Computed values

Crystal & Case & Method & Remark & Initial-state O 1s binding-energy shift (relative to its element's mean in the defect-free film) [eV] & Initial-state O 1s binding-energy shift (relative to the same atom without the defect) [eV] \\
\hline
amorphous indium gallium zinc oxide with an atomic ratio of In:Ga:Zn = 3:2:1 & O atom (bonded to 2 In and 2 Zn; 3.87 Å from the defect) at an O vacancy (charge +2; the missing O was bonded to 1 In, 1 Ga and 1 Zn; nearest metals In at 2.2 Å, Ga at 2.5 Å, Zn at 2.7 Å, Zn at 2.7 Å and In at 3.5 Å) & r²SCAN & not checked against measurements; a learned potential made the glass; without the cell's charged background, about 0.2 eV higher per unit of positive charge; with the core hole its sign may differ & 0.09 & 0.01 \\
amorphous In-Zn oxide (In:Zn = 1:2) & O atom (bonded to 3 In and 1 Zn; 3.92 Å from the defect) at an O vacancy (charge +2; the missing O was bonded to 4 Zn; nearest metals Zn at 2.0 Å, Zn at 2.1 Å, Zn at 2.3 Å, Zn at 2.5 Å and Zn at 3.5 Å) & r²SCAN & not checked against measurements; a learned potential made the glass; includes a lasting rearrangement of the glass; without the cell's charged background, about 0.2 eV higher per unit of positive charge; with the core hole its sign may differ & 0.04 & 0.12 \\
amorphous Ga-Zn oxide (Ga:Zn = 2:1) & O atom (bonded to 2 Ga and 1 Zn; 3.45 Å from the defect) at an O vacancy with one H 3.4 Å away (charge +1; as H on metal; the missing O was bonded to 2 Ga and 1 Zn; the metals nearest to the vacant site are Ga at 1.7 Å, Ga at 2.0 Å, Zn at 2.1 Å, Ga at 3.3 Å and Zn at 3.4 Å) & r²SCAN & not checked against measurements; a learned potential made the glass; without the cell's charged background, about 0.2 eV higher per unit of positive charge; with the core hole its sign may differ & -0.14 & -0.25 \\
amorphous In-Zn oxide (In:Zn = 5:1) & O atom (of a hydroxyl; neighbours Zn at 1.97 Å (which has 5 O), In at 2.18 Å (5 O); H at 0.974 Å; 0.97 Å from the defect) at interstitial H (charge -1; as a hydroxyl; nearest metals Zn at 2.5 Å, In at 2.6 Å, In at 2.6 Å, In at 2.7 Å and In at 3.1 Å) & r²SCAN & not checked against measurements; a learned potential made the glass; it may ionize in a larger cell; metals trap two of the electrons, and in HSE06 such forms are almost never as stable as charge +1; includes a lasting rearrangement of the glass; without the cell's charged background, about 0.2 eV higher per unit of positive charge; with the core hole its sign may differ & 0.00 & 0.41 \\